Calculated properties

formula, symmetry, system, theory, remark, result
(10-11)-oriented AlGeTe3 surface, P-31m, "Te termination above Ge, from the bulk band edges", r²SCAN+rVV10, -, VBM depth below vacuum 5.62 eV
HfSiO4, I41/amd, B-Y pair (B_Si–Y_Hf), HSE06, -, magnetic moment (q = 0) 0 Bohr magnetons; magnetic moment (q = -1) 1 Bohr magnetons; magnetic moment (q = -2) 0 Bohr magnetons
(10-1)-oriented Mo2DyCsO8 surface, P2/c, a half layer of O termination above O, r2SCAN, -, surface formation energy 0.40 J/m²
4H-SiC, P63mc, Cl-H pair (Cl_C–H_i), HSE06, -, binding energy for EF at midgap (positive means attraction) 2.02 eV; binding energy for EF at the CBM (positive means attraction) 0.73 eV; binding energy for neutral defects (positive means attraction) 2.87 eV
monoclinic HfO2, -, C-Ta pair (C_O–Ta_Hf), r2SCAN, C_O–Ta_Hf(+7) may not be converged; the host may rearrange around C_O–Ta_Hf(+5); C_O–Ta_Hf(+5) may not be converged, transition level (+7/+5) above Ev 0.66 eV
IrRhTi2As2, Pm, "P at the As position (P_As), 1b lattice site, (x, y, z) = (0.62, 0.5, 0.38), growth limit where this defect forms most easily", r²SCAN with HSE06 band edges, -, E_form at the VBM (q = 0) 0.44 eV
(210)-oriented ordered AlSb0.25As0.75 surface, P-43m, "Al termination above 2 As, from the bulk band edges", HSE06, -, VBM depth below vacuum 5.42 eV
PtZr6Se2, P-62m, "V_Se migration, path: the easiest", r²SCAN on a learned potential's paths, -, diffusion barrier 0.94 eV
K2NiF4-type CdRb2Cl4, -, H interstitial (H_i), HSE06, -, transition level (+1/−1) above Ev 3.32 eV; transition level (+1/−1) below Ec 1.26 eV
wurtz-stannite CdCu2SiSe4, -, Si vacancy (V_Si), r²SCAN with HSE06 band edges, further charges may be stable, double donor level (+2/+1) above Ev 0.27 eV; double donor level (+2/+1) below Ec 1.30 eV
Sr3P6O6N8, P-3, C at the O position (C_O), HSE06, -, double acceptor level (−1/−2) above Ev 3.54 eV; double acceptor level (−1/−2) below Ec 2.47 eV
(010)-oriented Sn3PtLa surface, Cmmm, 2 Sn termination above Pt, r2SCAN, -, surface formation energy 1.05 J/m²
ordered W0.75Mo0.25S2, P-6m2, "neutral W vacancy (V_W), Wyckoff position 1a at (0, 0, 0), W-rich limit", r²SCAN+rVV10, -, ΔEf 6.81 eV
(001)-oriented Cs2H2SiP4O14 surface, P-1, O termination above Cs, r2SCAN, -, isotropic surface stress f (tensile positive) 0.1 N/m
W, Im-3m, dilute limit of Pt doping, r2SCAN, it replaces W, enthalpy of solution from the pure element 1.03 eV; solution energy referenced to the solute chemical potential at saturation 1.55 eV; relaxation volume ΔV_rel -0.2 Å³ per solute atom; vacancy–solute binding energy at the most strongly binding neighbor site 0.82 eV
CsTa3O12Se2, P-3m1, H interstitial (H_i), HSE06, -, transition level (+1/−1) above Ev 4.03 eV; transition level (+1/−1) below Ec 0.12 eV
(110)-oriented Al2ZnGeN4 surface, I-42m, "N termination above 2 Al, from the bulk band edges", HSE06, -, VBM depth below vacuum 6.82 eV
CuLa3SiSe7, P63, "La vacancy (V_La), under the most favorable growth conditions for the defect", r²SCAN+rVV10 with HSE06 band edges, further charges may be stable, E_form at the VBM (q = +3) 2.52 eV; E_form at the VBM (q = +1) 2.17 eV; E_form at the VBM (q = -1) 3.36 eV; E_form at the VBM (q = -2) 3.50 eV; E_form at the VBM (q = -3) 4.69 eV
Nb2SiTe4, P21/c, "Nb vacancy (V_Nb), 4e site (0.35, 0.71, 0.25)", HSE06, -, acceptor level (0/−1) above Ev 0.04 eV; acceptor level (0/−1) below Ec 0.33 eV
GaCuTeSe, Cc, Fe at the Cu position (Fe_Cu), r²SCAN+rVV10 with HSE06 band edges, -, emission bandwidth at 300 K for electron capture by a center of charge +1 0.20 eV
ZnNaP, P4/nmm, "Zn vacancy (V_Zn), under the most favorable growth conditions for the defect", r²SCAN with HSE06 band edges, -, energy of defect formation with the Fermi level at the gap centre 0.32 eV
(10-11)-oriented MnBa3N3 surface, P63/m, Ba termination above Ba and N, r2SCAN, -, mean E_surf 0.54 J/m²; isotropic part of the mean tensile surface stress 0.0 N/m
(100)-oriented In2Cu2O5 surface, Pna21, "a half layer of O termination above Cu, In, a half layer of O, O, 2 O, In, Cu, Cu, In, 2 O, O, 2 O, In, Cu, Cu, In, 2 O and O", r2SCAN, -, surface formation energy 1.38 J/m²
bixbyite Y2O3, -, H at the O position (H_O), HSE06, -, "ZPL (h⁺ capture at q = 0) 4.91 eV; relaxation energy E_rel (hole capture, initial charge 0) 1.10 eV; ⟨ħω⟩ (h⁺ capture, initial q = 0) 61 meV; lower bound on the Huang–Rhys factor S for hole capture in charge state 0 18.1; ΔEb (classical, nonradiative hole capture, q = 0) 3.28 eV; PL peak position for radiative hole capture by the 0 charge state 3.80 eV"